scalar-relativistic PBE0 gives an isolated neutral Ir–Ir atom pair (pair energy minus the sum of the isolated-atom energies, lowest state found) (remark: not checked against measurements) an interaction energy at a separation of 1 Å of 307.3 eV.

scalar-relativistic LDA gives the chromium–mercury neutral-atom pair in isolation (pair energy minus the sum of the isolated-atom energies, lowest state found) (remark: not checked against measurements) an interaction energy at a separation of 0.3 Å of 10578.6 eV, an interaction energy at a separation of 0.35 Å of 7035.5 eV, an interaction energy at a separation of 0.4 Å of 4790.1 eV, an interaction energy at a separation of 0.45 Å of 3370.3 eV, an interaction energy at a separation of 0.5 Å of 2440.5 eV and an interaction energy at a separation of 0.6 Å of 1338.1 eV.

scalar-relativistic r2SCAN predicts that the carbon–tellurium neutral-atom pair in isolation (pair energy minus the sum of the isolated-atom energies, lowest state found) (remark: not checked against measurements) has an interaction energy at a separation of 1 Å of 60.21 eV, an interaction energy at a separation of 1.1 Å of 37.27 eV, an interaction energy at a separation of 1.2 Å of 21.49 eV, an interaction energy at a separation of 1.3 Å of 10.99 eV, an interaction energy at a separation of 1.4 Å of 4.197 eV and an interaction energy at a separation of 1.5 Å of -0.046 eV.

scalar-relativistic r2SCAN gives the ruthenium–tellurium neutral-atom pair in isolation (pair energy minus the sum of the isolated-atom energies, lowest state found) (remark: not checked against measurements) an interaction energy at a separation of 0.35 Å of 8751.7 eV, an interaction energy at a separation of 0.4 Å of 6029.6 eV, an interaction energy at a separation of 0.45 Å of 4351.0 eV, an interaction energy at a separation of 0.5 Å of 3237.8 eV, an interaction energy at a separation of 0.6 Å of 1851.3 eV and an interaction energy at a separation of 0.7 Å of 1064.3 eV.

scalar-relativistic LDA predicts that the zirconium–rhenium neutral-atom pair in isolation (pair energy minus the sum of the isolated-atom energies, lowest state found) (remark: not checked against measurements) has an interaction energy at a separation of 0.35 Å of 10068.9 eV, an interaction energy at a separation of 0.4 Å of 6910.4 eV, an interaction energy at a separation of 0.45 Å of 4846.3 eV, an interaction energy at a separation of 0.5 Å of 3417.9 eV, an interaction energy at a separation of 0.6 Å of 1802.3 eV and an interaction energy at a separation of 0.7 Å of 1027.1 eV.

scalar-relativistic PBE0 predicts that the iron–barium neutral-atom pair in isolation (pair energy minus the sum of the isolated-atom energies, lowest state found) (remark: not checked against measurements) has an interaction energy at a separation of 0.3 Å of 8864.1 eV, an interaction energy at a separation of 0.35 Å of 5966.2 eV, an interaction energy at a separation of 0.4 Å of 4181.1 eV, an interaction energy at a separation of 0.45 Å of 2973.5 eV, an interaction energy at a separation of 0.5 Å of 2118.9 eV and an interaction energy at a separation of 0.6 Å of 1142.9 eV.

scalar-relativistic Hartree-Fock gives the yttrium–hafnium neutral-atom pair in isolation (pair energy minus the sum of the isolated-atom energies, lowest state found) (remark: not checked against measurements; lacks spin-orbit coupling, which matters here) an interaction energy at a separation of 1.1 Å of 146.9 eV, an interaction energy at a separation of 1.2 Å of 96.20 eV, an interaction energy at a separation of 1.3 Å of 64.16 eV, an interaction energy at a separation of 1.4 Å of 43.13 eV, an interaction energy at a separation of 1.5 Å of 28.89 eV and an interaction energy at a separation of 1.6 Å of 19.39 eV.

scalar-relativistic Hartree-Fock predicts that an isolated pair of neutral C and S atoms (lowest electronic state found, relative to the separate atoms) (remark: not checked against measurements) has an interaction energy at a separation of 0.07 Å of 12355.9 eV, an interaction energy at a separation of 0.1 Å of 7323.3 eV, an interaction energy at a separation of 0.125 Å of 5153.7 eV, an interaction energy at a separation of 0.2 Å of 2325.7 eV, an interaction energy at a separation of 0.25 Å of 1516.9 eV and an interaction energy at a separation of 0.3 Å of 1022.2 eV.

scalar-relativistic r2SCAN gives the helium–iridium neutral-atom pair in isolation (pair energy minus the sum of the isolated-atom energies, lowest state found) (remark: not checked against measurements) an interaction energy at a separation of 0.1 Å of 9432.0 eV, an interaction energy at a separation of 0.125 Å of 6434.5 eV, an interaction energy at a separation of 0.15 Å of 4584.9 eV, an interaction energy at a separation of 0.2 Å of 2535.3 eV, an interaction energy at a separation of 0.25 Å of 1543.5 eV and an interaction energy at a separation of 0.3 Å of 1011.8 eV.

scalar-relativistic PBE0 predicts that the manganese–molybdenum neutral-atom pair in isolation (pair energy minus the sum of the isolated-atom energies, lowest state found) (remark: not checked against measurements) has an interaction energy at a separation of 0.25 Å of 10688.2 eV, an interaction energy at a separation of 0.3 Å of 7003.2 eV, an interaction energy at a separation of 0.35 Å of 4668.9 eV, an interaction energy at a separation of 0.4 Å of 3252.4 eV, an interaction energy at a separation of 0.45 Å of 2331.4 eV and an interaction energy at a separation of 0.5 Å of 1704.4 eV.

scalar-relativistic r2SCAN gives the chlorine–platinum neutral-atom pair in isolation (pair energy minus the sum of the isolated-atom energies, lowest state found) (remark: not checked against measurements) an interaction energy at a separation of 0.7 Å of 602.0 eV, an interaction energy at a separation of 0.8 Å of 360.5 eV and an interaction energy at a separation of 0.9 Å of 217.5 eV.

scalar-relativistic MP2 predicts that the silicon–yttrium neutral-atom pair in isolation (pair energy minus the sum of the isolated-atom energies, lowest state found) (remark: not checked against measurements) has an interaction energy at a separation of 0.25 Å of 6265.6 eV, an interaction energy at a separation of 0.3 Å of 4080.0 eV, an interaction energy at a separation of 0.35 Å of 2804.3 eV, an interaction energy at a separation of 0.4 Å of 2018.8 eV, an interaction energy at a separation of 0.45 Å of 1492.8 eV and an interaction energy at a separation of 0.5 Å of 1102.2 eV.